First-principles data

Calculations on an oxygen dopant on a nitrogen site (next to 4 Hf and 2 W) in W3HfN2 [P4mm, no. 99] (1 in every 8 substituted) with mBEEF (remark: doubtful: it includes the strain energy of another functional's geometry) yield an energy of substitution of -1.5 eV.